K2Na2SiCN4 in Cm by PBEsol (remark: doubtful: the cell and its end members may not have kept one structure) → energy of mixing from K4SiCN4 and Na4SiCN4 in the C2/m structure 40.79 meV/atom
Na₃KSiCN₄ in #8 by HSE06 (remark: doubtful: it includes the strain energy of another functional's geometry) → energy of mixing from K4SiCN4 and Na4SiCN4 in the C2/m structure 23.93 meV/atom